[DFT-PBEsol] CuGaGe (F4̄3m), gallium-site aluminum (Al(Ga)), substitution level 1/8: N(E) within ~0.4 eV of EF = 0.334 states/eV per atom
[DFT-PBEsol] CoHf₃Si₃ (C2/m), silicon-site antimony (Sb(Si)) (next to 3 Co, 5 Hf and 1 Si), 5.56% Sb doping (remark: doubtful: the average over energy may be far from the value at the Fermi level itself, and can even change the other way): N(E) within ~0.4 eV of EF = 0.525 states/eV per atom
[r2SCAN+D3(BJ)] covellite CuS: N(E) within ~0.4 eV of EF = 0.317 states/eV per atom
[DFT (r2SCAN)] Pd5SnSe (P4/mmm), neutral Sn-on-Pd antisite (11-fold site), 28-atom cell: N(E) within ~0.4 eV of EF = 0.495 states/eV per atom
[HISS] HfZr2Se2Te4 (P1): N(E) within ~0.4 eV of EF = 0.068 states/eV per atom
[hybrid DFT (HSE06)] BaSc2Pt2 (I4/mmm), neutral Sc-on-Pt antisite, 25-atom cell: N(E) within ~0.4 eV of EF = 0.732 states/eV per atom
[rev-vdW-DF2] NiRhScY (F4̄3m): N(E) within ~0.4 eV of EF = 0.629 states/eV per atom
[HSE03] Al₃IrRh₂ (P4/mmm), neutral antisite iridium on the aluminum sublattice (Ir(Al)) (next to 8 Rh), periodic cell with 24 atoms: N(E) within ~0.4 eV of EF = 0.308 states/eV per atom
[hybrid DFT (HSE06)] BrMo₃S₃ (R3̄), neutral bromine vacancy (V(Br)), periodic cell with 28 atoms: N(E) within ~0.4 eV of EF = 0.411 states/eV per atom
[MS0] Cl₆Fr₂Mo (Fm3̄m), neutral francium vacancy (V(Fr)), periodic cell with 36 atoms (remark: doubtful: the cells may differ in a second way, such as a distortion that only some of them made, so their differences needn't come from the stated change): N(E) within ~0.4 eV of EF = 0.307 states/eV per atom
[DFT-PBEsol] CaCo₂GeSi (I4mm): N(E) within ~0.4 eV of EF = 0.521 states/eV per atom
[DFT (LDA)] Zr4GaC2P (P-6m2), Hf substituting for Zr (site 2 of 2), 25% Hf: N(E) within ~0.4 eV of EF = 0.408 states/eV per atom
[sX-LDA] Al₄LaSc (F4̄3m), lanthanum-site zirconium (Zr(La)), 25% Zr doping: N(E) within ~0.4 eV of EF = 0.504 states/eV per atom
[DFT-PBEsol] Pt7Cu (Fm-3m), Pd substituting for Pt (next to 12 Pt), 1 in 28: N(E) within ~0.4 eV of EF = 1.168 states/eV per atom
[DFT (r2SCAN)] HfN₈Nb₂Ti₅ (I4/mmm), titanium-site molybdenum (Mo(Ti)) (site 1 of 2), substitution level 1/10: N(E) within ~0.4 eV of EF = 0.423 states/eV per atom
[rev-vdW-DF2] FeMnSi₄ (P4/mmm), silicon-site lead (Pb(Si)) (next to 4 Mn and 1 Si), substitution level 1/36: N(E) within ~0.4 eV of EF = 0.514 states/eV per atom, degree of spin polarisation around EF = -8.64 %, largest atomic spin magnetic moment = 0.692 μ_B
[DFT-PBEsol] HfRhNi2 (P4/mmm): N(E) within ~0.4 eV of EF = 0.861 states/eV per atom, degree of spin polarisation around EF = -5.32 %, largest atomic spin magnetic moment = 0.070 μ_B
[DFT (LDA)] Ge₆Mo₂Ti (C222): N(E) within ~0.4 eV of EF = 0.407 states/eV per atom
[HISS] MgScAu4Al2 (R-3m), neutral Au-on-Al antisite, 32-atom cell: N(E) within ~0.4 eV of EF = 0.311 states/eV per atom
[MS-PBEl] CaLaRh₂ (P4/mmm): N(E) within ~0.4 eV of EF = 0.437 states/eV per atom
[DFT-PBEsol] FeNi₄ (R3̄m), nickel-site cobalt (Co(Ni)) (next to 3 Fe and 9 Ni), substitution level 1/28: N(E) within ~0.4 eV of EF = 1.309 states/eV per atom, degree of spin polarisation around EF = -49.34 %, total spin moment per cell = 35.36 μ_B, largest atomic spin magnetic moment = 2.408 μ_B
[N12] Ba₄HfO₁₂Ru₃ (R3̄m): N(E) within ~0.4 eV of EF = 0.445 states/eV per atom, degree of spin polarisation around EF = -26.00 %, largest atomic spin magnetic moment = 0.979 μ_B
[HSE12s] In₂La₂NiPt₃ (P3m1): N(E) within ~0.4 eV of EF = 0.431 states/eV per atom
[r2SCAN+SOC] Au₂Pd₈Te (C2/m): N(E) within ~0.4 eV of EF = 0.790 states/eV per atom